Simulation summary

low-density amorphous structure of InGaZnO4 at 4.75 grams per cubic centimetre, In atom (bonded to 5 O at 2.06 to 2.24 Å), defect-free, quenched sample 4; HSE06 on r²SCAN geometries (remark: such values missed their lab check, which had only other elements; a learned potential made the glass); ¹¹⁵In NQCC (C_Q) -150 MHz
amorphous In-Ga-Zn oxide (In:Ga:Zn = 3:1:2), In atom (bonded to 4 O; 2.67 Å from the defect) at interstitial H (charge -1; as a hydroxyl; nearest metals Zn at 2.4 Å, Zn at 2.4 Å, Zn at 2.6 Å, In at 2.6 Å and In at 2.7 Å); r2SCAN (remark: such values missed their lab check, which had only other elements; a learned potential made the glass; it may ionize in a larger cell; metals trap two of the electrons, and in HSE06 such forms are almost never as stable as charge +1); ¹¹⁵In NQCC (C_Q) -285 MHz; quadrupolar asymmetry 0.87